cubic yttrium(III) oxide [Ia-3], germanium–zirconium defect pair (Ge_Y–Zr_Y), charge state 0, on the Y site with 6 O neighbors at 2.28 Å and the Y site with 6 O neighbors at 2.25–2.33 Å / r²SCAN / Q_Y (Bader, single atom at r = 4.5 Å from the defect centre): 2.20 e / Q_Y (Bader, single atom at r = 4.6 Å from the defect centre): 2.19 e / Q_Y (Bader, single atom at r = 5.2 Å from the defect centre): 2.20 e